First-principles data

the reaction MoH((CH3)3CN)2Cl* → Mo((CH3)3CN)2Cl* + H* on Mo(110); optB88-vdW//rev-vdW-DF2 (remark: this method puts whole depositions too far uphill; a ligand is bound by another atom than usual); reaction energy with each species adsorbed separately: 0.33 eV
α-cristobalite SiO2(101) terminated by 4.9 non-geminal single silanol groups per nm², reaction O-SiMe3* + AlCl3 → O-AlCl2* + SiMe3Cl (inhibitor's displacement; following O-H* + SiMe3(NMe2) → O-SiMe3* + HNMe2; the grafted Si is bonded to one O of the surface), periodic surface cell, 1.63 nm²; ωB97M-V//r2SCAN+rVV10 (remark: not checked against measurements; other bonds change too); reaction energy with both reactants and products at infinite separation: -0.81 eV; energy of the adsorbed products relative to the separated reactants, before desorption: -1.43 eV; desorption energy of the gaseous product: 0.62 eV
bare Ru(0001), reaction Ru(EtCp)(dmpd) → C14H19Ru* + H* (by C-H scission; Ru(EtCp)(dmpd) = (2,4-dimethylpentadienyl)(ethylcyclopentadienyl)ruthenium) at a full inhibitor layer of 3-hexyne (bound by hexyne → C6H9* + ½ H2; 3.2 per nm²), less one molecule per cell,, 1.57 nm² cell; rev-vdW-DF2//r2SCAN+rVV10 (remark: not checked against measurements); reaction energy with the products still adsorbed, referenced to the separated reactants: 0.43 eV
CH3NH2(ads) → CH3(ads) + NH2(ads) on mixed-terminated (Al/Sc) Al3Sc(111); rev-vdW-DF2 (remark: not checked against measurements); reaction energy with each species adsorbed separately: -0.62 eV
otherwise H-covered 4H-SiC(0001), reaction SiCl2(g) → SiCl2* (addition to dangling bonds; one Si atom bonds to the bare site) at a bare Si atom, a neighbouring Si bears H, 0.98 nm² cell; rev-vdW-DF2//r2SCAN+rVV10 (remark: not checked against measurements); reaction energy ΔE, separated reactants → product: -1.39 eV
reaction Rh(CH3C(O)CHC(CH2)O)(cod)* → Rh(cod)* + CH3C(O)CHC(CH2)O* on Rh(211), cod: 1,5-cyclooctadiene; r2SCAN+rVV10//rev-vdW-DF2 (remark: this method puts whole depositions too far uphill; the slab's lower magnetic state isn't used); reaction energy with each species adsorbed separately: -0.40 eV
reaction Al(CH3CH(CH2)CH3)(N(CH3)2)* → Al(CH3CH(CH2)CH3)* + N(CH3)2* on Al-terminated Al3Ta(110); rev-vdW-DF2 (remark: this method puts whole depositions too far uphill); reaction energy with each species adsorbed separately: 0.52 eV
a-Al2O3 (OH coverage 7.2 nm⁻²) after O-H(surf) + Ru(PhEt)(Et-chd)(g) → O-Ru(PhEt)(Et-chd·H)(surf), reaction Ru(PhEt)(Et-chd·H)* + H2 → RuH(PhEt)(Et-chd·H)* + H* (with that H on an atom that held the fragment), simulation cell cross-section 1.11 nm²; rev-vdW-DF2//r2SCAN+rVV10 (remark: not checked against measurements; a product has no bond to the surface, and might desorb; one patch of a glass that a learned potential made; other bonds change too; the reference surface relaxed to a lower form; the slab has a lower form; the surface rearranged as it relaxed); reaction energy with the products still adsorbed, referenced to the separated reactants: -1.09 eV
*PF2 → *PF + *F on RuAl(100) (Al-terminated); RPBE//rev-vdW-DF2 (remark: not checked against measurements); reaction energy with each species adsorbed separately: -1.70 eV
H2* → 2 H* on CH-precovered Ir(111) (7.8 CH/nm²), cell cross-section 1.03 nm^2; RPBE//rev-vdW-DF2 (remark: not checked against measurements); reaction energy with each species adsorbed separately: -0.28 eV
methylated silica glass (SiCOH) with three Si atoms per methyl group (simulation cell Si30C10O55H30), reaction Si-O + H2 → Si-H + H-O of one molecule with one Si-O bond, for one 1.63 Å Si–O bond chosen for its low-energy transition state, attacked Si coordinated by 4 O, leaving O by 2 Si, Si–O–Si angle 126°; PBE0-D3(BJ) on r2SCAN+rVV10 geometries (remark: the same calculation in r2SCAN+rVV10 missed its lab check on reaction energies; the glass is a bond-switching model); reaction energy relative to the gas-phase molecule and the pristine glass (negative = exothermic): 0.85 eV
bare amorphous HfO2, etch step (*Br)2(*O)2HfBr2 → the surface without it + HfBr4(g) (HfBr4 leaving; once the site has reacted with 4 HBr), 1.19 nm² cell; RPBE//r2SCAN+rVV10 (remark: not checked against measurements; one patch of a glass that a learned potential made; other bonds change too); ΔE_rxn (to separated products): -0.27 eV; product desorption energy: 0.37 eV
bond-breaking step that turns adsorbed Rh(CH2CHCH2) into adsorbed Rh(CH2CHCH) plus hydrogen adatom on Al/Rh-terminated RhAl(110); optB88-vdW//rev-vdW-DF2 (remark: this method puts whole depositions too far uphill); reaction energy with each species adsorbed separately: 0.28 eV
dissociation of adsorbed CH3C(CH2)(CH3)N into adsorbed CH3C(CH3)N and CH2 on the Si-terminated TaSi2(10-12) surface; optB88-vdW//rev-vdW-DF2 (remark: not checked against measurements; the surface itself rearranges); reaction energy with each species adsorbed separately: 0.39 eV
*SiHN(CH3)2 → *SiN(CH3)2 + *H on NbSi2(10-12) (Si-terminated); r2SCAN+rVV10//rev-vdW-DF2 (remark: not checked against measurements); reaction energy with each species adsorbed separately: -0.30 eV
(CH3)3CN* dissociation to CH3C(CH2)(CH3)N* + H* over Si-precovered, Si-terminated tetragonal MoSi2(112) (16.9 adatoms/nm²), cell cross-section 1.24 nm^2; RPBE//rev-vdW-DF2 (remark: not checked against measurements; the surface itself rearranges; the layer rearranges into a lower form than its reference; the layer has a lower arrangement that the search missed); reaction energy with each species adsorbed separately: -0.44 eV